DFT results

Within PW91, a (001)-oriented surface of α-cristobalite germanium dioxide (P41212) (film thickness 5.5 Å) is found to have a CBM depth below vacuum of 6.22 eV.
A (010)-oriented surface of CaCdS2O8 (Amm2) (film thickness 3.5 Å) was studied in HSE06@PBE, where its CBM depth below vacuum equals 3.53 eV.
Within HSE06@PBE, the (110) surface of HfZrO4 (I41/a) (3.5 Å film) is found to have a CBM depth below vacuum of 1.61 eV.
Within HSE06@PBE, a (11-20)-oriented surface of Cd2ZnTe3 (P3m1) (film thickness 6.8 Å) is found to have a CBM depth below vacuum of 3.55 eV.